Simulation summary

When BaTiV2O8 (space group P-3m1) is calculated with PET-OMAD-S (machine-learned potential) (remark: without LO-TO splitting), the highest Γ-point phonon frequency is 956 cm⁻¹.

We ran DFT-PBEsol on BaSr2Ga4O9 (space group R32) (keeping the BaSr2In4O9 lattice) (remark: doubtful) and found that its ε_∞ (isotropic average) is 5.313 and its polarization-averaged long-wavelength refractive index is 2.305.

We ran rVV10 on Y2GeBr2 (space group R-3m) and found that its mean atomic volume is 29.0 A^3/atom.

When L12 Pt3Ag (space group Pm-3m) (+1.6% uniaxial deformation along [001]) is calculated with WC, the near-Fermi-level density of states (DOS, window half-width ≈ 0.2 eV) is 0.943 states/eV per atom and the average band velocity magnitude at E_F is 4.184 10⁵ m/s.